Computed values

- Y5Sc4 in P63/mcm: DFT (r2SCAN) interband imaginary permittivity ε″ at 3 eV 9.4, interband imaginary permittivity ε″ at 5 eV 3.8
- InCuPdLa in R3m: DFT (r2SCAN) maximum ρλ over the transport axes 21.5 ×10⁻¹⁶ Ω m²
- HfZr2Se6 in P-31m: r²SCAN+rVV10 shifted to the HSE06 gap ordinary-ray index of refraction at a wavelength of 589 nm 4.87, real part of the refractive index for E ∥ c at 589 nm 3.90
- BaAg2Au2 in I4/mmm: DFT (r2SCAN) unscreened free-electron (Drude) plasma energy 4.60 eV, minimum unscreened ħω_p over polarizations 4.35 eV, lowest plasmon frequency 7.08 eV, plasmonic quality factor −ε_1/ε_2 at 633 nm 0.30, solar absorptance of an opaque sample 37 %, luminous transmittance of a 10 nm thick film 42 %
- Y8SiAs3Te4 in R-3m: r²SCAN+rVV10 mean Bader effective charge Q_B of Y 1.73 e, mean Bader effective charge Q_B of Si -2.21 e, mean Bader effective charge Q_B of As -1.97 e, mean Bader effective charge Q_B of Te -1.43 e
- CoMo5V6 in Immm: DFT (r2SCAN) formation energy per atom -0.1 eV per atom
- C3H15Mo3N3S4 in P-1: r²SCAN+rVV10 shifted to the HSE06 gap calculated energy difference ΔE (absorption onset minus band gap) 0.02 eV, direct absorption onset at α = 10 μm⁻¹ 1.21 eV, α at 589 nm (direct transitions only) 0.00 per μm, maximum theoretical PV efficiency for a 0.5-micrometer-thick absorber (direct absorption only) 20.2 %
- C16H10BrNO3 in P-1: r²SCAN+rVV10 mean C Bader volume 9.8 Å³, mean H Bader volume 5.8 Å³, mean O Bader volume 14.8 Å³, mean N Bader volume 13.4 Å³, mean Br Bader volume 35.8 Å³
- CuCo2La4 in Cmcm: DFT (r2SCAN) ω_p 2.56 eV, Fermi velocity v_F (rms) 2.82 ×10⁵ m/s, ρ_0 × λ 22.9 ×10⁻¹⁶ Ω m², smallest principal plasma frequency 2.29 eV, largest intraband plasma frequency 2.94 eV, resistivity–mean free path product along the best axis 18.6 ×10⁻¹⁶ Ω m²
- ScZrGe in I4/mmm: DFT (r2SCAN) unscreened free-electron (Drude) plasma energy 2.82 eV, minimum unscreened ħω_p over polarizations 2.10 eV, lowest plasmon frequency 16.07 eV, solar absorptance of an opaque sample 49 %, luminous transmittance of a 10 nm thick film 22 %, width of the photon-energy range with hyperbolic dispersion 0.00 eV
- manganese metagermanate ilmenite: r²SCAN+U energy separation to the next valence band of the same spin 0.02 eV
- CdCaCs2Cl6 in Fm-3m: r²SCAN+rVV10 E above hull 0.0 meV atom⁻¹, cohesion energy 3.57 eV per atom, density 3.54 g cm⁻³
- SrPd5Ag7 in Imm2: DFT (r2SCAN) formation energy per atom -0.2 eV per atom
- NH4AgMoS4 in I-4: r²SCAN+rVV10 principal EFG component V_zz at the N site 0.01 ×10²¹ V/m², EFG asymmetry parameter η at the N site 0.00, N quadrupolar coupling magnitude 0.0050 MHz, highest-frequency N NQR line 0.0037 MHz, principal EFG component V_zz at the H site 3.05 ×10²¹ V/m², EFG asymmetry parameter η at the H site 0.01
- USr2Cs2Se6 in C2/m: r²SCAN+rVV10 formation energy per atom -1.7 eV per atom
- V3O5F in P21: r²SCAN+U compression modulus 196 GPa